| Crystal | Symmetry | Theory | Remark | Mixing energy relative to Sb₈Te₃ and Sb₈Se₃ in the R3̄m structure [meV per atom] |
|---|---|---|---|---|
| Sb₁₆TeSe₅ | P2/m, #10 | PET-OMAD-S (machine-learned potential) | doubtful: it includes the strain energy of another functional's geometry | 5.727 |